Simulation summary

compound & space group & case & measured & functional & remark & result \\
\hline
zinc-blende SiGe & F-43m & +0.75% uniaxial strain along [110] & - & GFN1-xTB (tight binding) & - & energy difference ΔE with respect to the unstrained lattice 0.387 meV per atom; uniaxial stress σ (positive in tension) 0.773 GPa \\
TaRuAl & P-62m & - & - & SevenNet-0 (machine-learned potential) & - & atomic volume 16 Å^3/atom \\
tetragonal PtRhCuAl3 & I4/mmm & - & - & DFT (LDA) & - & atomic volume 13 Å^3/atom \\
cubic LiTiRuBi & F-43m & - & - & DFT-PBEsol & doubtful & static dielectric constant 42 \\
tetragonal BaSc2O2 & I4/mmm & - & - & DFT-r2SCAN & - & atomic volume 25 Å^3/atom \\
ZrSi2 & Cmmm & - & ZrSi2 (Cmcm): band gap 0 eV (metallic, no gap) & DFT-r2SCAN & - & computed energy band gap 0.0 eV \\
ZrTi3Se8 & R-3m & - & - & rVV10 & - & computed energy band gap 0.0 eV \\
tetragonal MgZrRuRh & P4mm & - & - & PET-OMat-S (machine-learned potential) & - & elastic stiffness c44 52.84 GPa; polycrystalline Poisson's ratio ν (Hill average) 0.295; longitudinal sound velocity v_l (polycrystalline) 5.271 km s⁻¹; transverse acoustic velocity v_T in polycrystalline form 2.841 km s⁻¹; elastic Debye temperature θ_D 371.2 K \\